Within r2SCAN, Pb4Al6O12Te [I-43m] (temperature: 300) is found to have a κL along c at 300 K (r2SCAN-BTE) of 1.35 W/mK.
SrTa2O6 [Pnma] (temperature: 300) was studied in r2SCAN, where its κL along c at 300 K (r2SCAN-BTE) equals 3.73 W/mK.
Within r²SCAN+rVV10, MgGe3Te4 [R3m] (temperature: 300) is found to have a κL along c at 300 K (r2SCAN-BTE) of 2.30 W/mK.
Zn3Ga4N6 [Pnnm] (temperature: 300) was studied in r2SCAN, where its κL along c at 300 K (r2SCAN-BTE) equals 55.24 W/mK.
GeSiB5 [Cm] (temperature: 300) was studied in r²SCAN+rVV10, where its κL along c at 300 K (r2SCAN-BTE) equals 64.29 W/mK.
Within r²SCAN+rVV10, LiBSe2 [I-42d] (temperature: 300) is found to have a κL along c at 300 K (r2SCAN-BTE) of 11.24 W/mK.
Within r²SCAN+rVV10, B2AsP [P-4m2] (temperature: 300) is found to have a κL along c at 300 K (r2SCAN-BTE) of 340.91 W/mK.
Within r²SCAN+rVV10, Cs3AlBi2 [P21/c] (temperature: 300) is found to have a κL along c at 300 K (r2SCAN-BTE) of 0.21 W/mK.